Crystal & Case & Method & Remark & Result \\
\hline
clean (100)-oriented TiN surface & surface Ti atom (bonded to 5 N, and to N of the adsorbate; level with the adsorbate-free surface's top heavy atom; one of 2 alike) beside the adsorbed product of the step SiMe2(NMe2)2 → SiMe2(NMe2)* + NMe2*, at a coverage of 0.86/nm² & PBEsol ΔSCF on r²SCAN+rVV10 geometries & its lab check passed, but had no case like this; its calibration, in a metal, may not carry over; the product may have lower forms & Ti 2p3/2 XPS peak position on a Fermi-referenced binding-energy scale calibrated with one measured line 454.96 eV \\
rutile TiO$_2$ & interstitial argon atom (Ar$_{\mathrm{i}}$) & DFT (r2SCAN) & - & argon Bader net charge at a total defect charge of 0 -0.02 e \\
unsupported 8-cation-layer (011) slab cleaved from ferroelectric o-Hf$_{0.5}$Zr$_{0.5}$O$_2$ (Pca21) & polar axis c, Hf and Zr in alternate planes, at -3% biaxial strain, with 1 × (OH⁻ added on the positive face and H⁺ added on the negative face) per 35 Å² cell & one-shot HSE06 on r²SCAN+rVV10 orbitals and geometries & this method missed its lab check; sensitive to the arrangement of H; the k-mesh can miss a band edge & bulk-referenced ionization potential of the positively polarized surface 7.89 eV; ionization energy (IE) from the bulk VBM at the face with negative polarization charge 6.99 eV \\
dissociation of adsorbed NHNH into 2 adsorbed NH on Mo(111) & - & harmonic transition-state theory on r²SCAN+rVV10//rev-vdW-DF2 & the same calculation in rev-vdW-DF2 missed its lab check on barriers & log10 k$_{fwd}$ (s⁻¹) at 200 °C 10.4; log10 k$_{fwd}$ (s⁻¹) at 300 °C 10.9; log10 k$_{fwd}$ (s⁻¹) at 400 °C 11.2; log10 k$_b$ (s⁻¹ per site, unit coverages) at 300 °C -8.6; log10 of the reactive sticking coefficient at 300 °C 0.0 \\
melt-quenched amorphous InGaZnO$_4$ (quench rate 270 K/ps) & In atom (bonded to 6 O; 3.87 Å from the defect) at an O vacancy (charge +2; the missing O was bonded to 1 In and 3 Zn; nearest metals Zn at 1.9 Å, Zn at 2.1 Å, In at 2.6 Å, Zn at 2.9 Å and Ga at 3.3 Å) & HSE06 on r²SCAN geometries & such values missed their lab check, which had only other elements; a learned potential made the glass; includes a lasting rearrangement of the glass & ¹¹⁵In C_Q 273 MHz \\
gaseous RuH(CO)4⁺ & cation of: tetracarbonylhydridoruthenium & ωB97M-V//ωB97X-D3(BJ) & - & multiplicity of the most stable spin state 1 \\
gas-phase reaction Co(MeCp)(chd) → Co(chd) + MeCp & chd: 1,3-cyclohexadiene & CCSD(T)//PBE0-D3(BJ) & not checked against measurements; a ground state's spin is unsure; a large T1 diagnostic & bond-breaking enthalpy at 298 K 499.4 kJ/mol \\
Fe–I pair (neutral atoms, isolated) & lowest state found, head-on (180° c.m. scattering), c.m. energies & scalar-relativistic Hartree-Fock & not checked against measurements & classical turning point at 1 eV 2.021 Å; classical turning point at 3 eV 1.912 Å; classical turning point at 10 eV 1.692 Å; classical turning point at 30 eV 1.426 Å; classical turning point at 100 eV 1.128 Å; classical turning point at 300 eV 0.873 Å \\
chlorinated α-Al2O3(0001), with 5.1 terminal Cl and 5.1 bridging OH per nm² & band of the antisymmetric Al-O stretch of OH bonded to three Al (mixed with the skeletal bend at OH bonded to three Al; motion of the slab's own bonds; 7 modes per cell), 1.4 nm² cell & r²SCAN+rVV10 & such values missed their lab check in r2SCAN+rVV10 & intensity-weighted centroid of the harmonic frequencies 646 cm⁻¹; harmonic frequency ω of the deuterated analog (D for H) 632 cm⁻¹ \\
In-terminated InAs(001) capped with Al$_2$O$_3$ & mean line of the regular In atoms inside the InAs in a stack & PBEsol on HSE06 geometries & one small model of the interface & 1σ site-to-site variation in initial-state ΔBE(In 3d) 0.05 eV \\
bare Ru(0001) & reaction PhPO3H2 → C6H6O3P* + H* (by C-H scission; PhPO3H2 = phenylphosphonic acid), 1.01 nm² cell, gas at 10 Pa & transition-state theory on r²SCAN+rVV10 & this method missed its lab check on sticking probabilities; assumes that the H is carried off; with estimated vibrations & log10 of the net rate per site in s⁻¹ at 150 °C, ignoring competing reactions 4.1; log10 of the net rate per site in s⁻¹ at 250 °C, ignoring competing reactions 4.3; log10 of the net rate per site in s⁻¹ at 350 °C, ignoring competing reactions 4.2; log10 of the net rate per site in s⁻¹ at 450 °C, ignoring competing reactions 4.2 \\
[Fe(C$_2$H$_6$NO)(H$_2$O)$_4$]²⁺(aq) & octahedral, sextet, ligand bound by 1 alcohol O and 1 amine N; ligand, in any protonation state: ethanolamine & ωB97M-V/SMD//B3LYP-D4 with 12 explicit outer waters & - & summed IAO partial charge of the outer waters 0.49 e \\
gas-phase reaction Sn(NMe2)4 + H2S → Sn(NMe2)3(SH) + HNMe2 & - & ωB97M-V//PBE0-D3(BJ) & not checked against measurements; the reactants first form a complex; the barrier from the reactants' complex may be much higher & enthalpy of activation at 298 K (one step, relative to separated reactants) -2.4 kJ/mol; activation Gibbs energy ΔG‡ at 298 K and 1 bar for a single step, with separated reactants as the zero of energy 37 kJ/mol; activation Gibbs energy ΔG‡ at 500 K and 1 bar for a single step, with separated reactants as the zero of energy 65 kJ/mol; activation Gibbs energy ΔG‡ at 700 K and 1 bar for a single step, with separated reactants as the zero of energy 93 kJ/mol \\
amorphous SiO$_2$ surface bearing 4.1 OH per square nanometer & etch step (*O)3SiF + PF5(g) → (*O)2SiF2 + *OPF4 (PF5 breaking the Si-O back bond), Si center, neighbors before reaction F (1.56 Å), O (1.61 Å), O (1.62 Å) and O (1.63 Å), scission of the 1.61 Å bond, 1.45 nm² cell & HSE06-D3(BJ)//r²SCAN+rVV10 & r2SCAN+rVV10 missed its lab check on barriers; one patch of a glass that a learned potential made; one site of one small amorphous model; the surface is metastable, as it has a lower form & activation energy from the adsorbed state 1.39 eV; ΔE$_{TS}$ vs. isolated reactants 0.69 eV; activation energy of the reverse reaction 0.78 eV; overall activation energy (maximum energy increase from any state to any subsequent state) 1.39 eV \\
atomic Cl adsorbed on 4H-SiC(0001), with one H on each top Si atom & surface coverage 1.02 /nm² & r²SCAN+rVV10 & not checked against measurements; at best metastable, as a reacted form is lower in r2SCAN+rVV10; a bond of the surface opens & E$_{slab}$+ads − E$_{slab}$ − E$_{ads}$,free 0.01 eV; E(adsorbate/surface) − E(surface) − ½E(Cl$_2$) 1.32 eV \\
a 2-atom Au cluster on bare ZrN(100) & unreacted with the surface & DFT (PBEsol) & the same calculation in r2SCAN+rVV10 missed its lab check; the program warned about an electronic state & energy of the heaped or upright form less the flat-lying form 1.19 eV \\